Computed values

Q: What does PET-MAD (a learned potential) give for a (11-21) grain boundary in Ru with C in hole 1?
A: The grain boundary segregation energy per defect is -0.276 eV, the grain boundary energy is 0.47 J/m2 and the grain boundary expansion is 0.305 Å.

Q: What does PET-MAD (a learned potential) give for a Σ17(410) grain boundary in Mo with C at interstitial site 1?
A: The grain boundary segregation energy per defect is -2.04 eV and the grain boundary expansion is 0.253 Å.

Q: What does PET-MAD (a learned potential) give for the second structural variant of the Σ3(111) Cu boundary with one O atom in interstitial position 1 per 9-fold supercell?
A: The grain boundary segregation energy per defect is -0.257 eV, the grain boundary energy is 0.0152 J/m2 and the grain boundary expansion is 0.136 Å.

Q: What does PET-MAD (a learned potential) give for a Σ3(111) grain boundary in Cu with S for its roomy atom and its tight atom taken out, in a 7-fold cell?
A: The grain boundary segregation energy per defect is -0.23 eV, the grain boundary energy is 0.322 J/m2 and the grain boundary expansion is 0.570 Å.

Task: estimate the PET-MAD (a learned potential) result for a Σ17(530) grain boundary in Cu with C in hole 1 and C for its roomy atom, in a 2-fold cell.
Answer: grain boundary segregation energy per defect 0.0703 eV, grain boundary energy 0.937 J/m2 and grain boundary expansion 0.463 Å

Task: estimate the PET-MAD (a learned potential) result for the Ru (112̄1) GB with S_i (site 2) + V_Ru (loose site).
Answer: grain boundary segregation energy per defect -1.73 eV, grain boundary energy -0.246 J/m2 and grain boundary expansion 0.612 Å